α-quartz SiO2 in P3221, Ge on Si's site next to a vacancy of O, net spin 1 μB at charge -1 and 0 μB at charge -2 by HSE06 (remark: the same atoms are lower as another defect; such energies were too low in their lab check) → vertical optical ionization energy, electron to the conduction band, initial charge state -2 1.97 eV, vertical transition energy for radiative hole capture, initial charge state -2 5.85 eV
Ta-for-Ru substitution in amorphous Ru$_{80}$P$_{20}$, site-averaged by PBEsol on r2SCAN geometries (remark: not checked against measurements; a learned potential made the glass) → E$_{sub}$ with μ_Ta and μ_Ru set to the bulk elements -1.27 eV